Computed values

When CsTlSe in Pnma is calculated with GGA-PBE, the density is 5.62 g/cm³, the energy above competing phases is -56 meV/atom and the cohesive energy is 2.56 eV/atom. When Lu2RbBr7 in P21/m, No. 11 is calculated with GGA-PBE, the density is 4.06 g/cm³, the energy above competing phases is 15 meV/atom and the cohesive energy is 3.70 eV/atom. We ran r²SCAN+rVV10 on manganese(II) metaphosphate in Ibam, No. 72 and found that its net moment is 0.00 μB/atom. When Ruddlesden-Popper Mn2Sr3O7 is calculated with r²SCAN+rVV10, the largest atomic moment is 2.40 μB, the magnetisation is 0.00 T and the lead of parallel spins over the best other order is -84 meV per magnetic atom. When GeH4 in P-43m is calculated with r²SCAN+D4, the net moment is 0.00 μB/atom. We ran r2SCAN meta-GGA on Os4NiHf5 in P4/mmm, No. 123 and found that its largest atomic moment is 0.75 μB, its magnetisation is 0.00 T, its size of the spin polarisation at Fermi level is 0.0 % and its lead of parallel spins over the best other order is -41 meV per magnetic atom. We ran HSE06 hybrid DFT on NaLiCrO4 in Cmcm and found that its calculated band gap is 4.15 eV. We ran r2SCAN meta-GGA on CuBe2BS4 in Pmn21 and found that its net moment is 0.00 μB/atom. We ran r2SCAN meta-GGA on Li5SiN3 in C2221, No. 20 and found that its net moment is 0.00 μB/atom. We ran r²SCAN+rVV10 on CsPSe4 in C2/m, No. 12 and found that its mass that the first step takes up as O2 is 3.3 %. We ran HSE06 hybrid DFT on Al2SeS2 in C2/c, No. 15 and found that its energy of formation is -1.07 eV/atom. When CsCr2F6 in C2 is calculated with r²SCAN+U, the volume is 18.3 Å³/atom. We ran a learned potential (on structures that it relaxed and DFT didn't) on anticotunnite sodium sulfide (ion: Na, by: vacancy, directions: 1) and found that its migration barrier for Na by vacancies, by a learned potential is 0.14 eV. When Ga4Sm in I4/mmm, No. 139 is calculated with the free ion's multiplets, the free f ion's effective moment at 300 K is 1.6 μB. When Rb2SbBrCl4 in Cm, No. 8 is calculated with a fit to the RPA's screening (on r²SCAN's bands), the inverse range of the screening is 1.22 Å⁻¹. We ran HSEsol on indium(I) bromide in Pm-3m, No. 221 and found that its energy of formation is -0.64 eV/atom. Experiment gives InBr (Cmcm) a formation enthalpy of -0.907 eV/atom (298 K).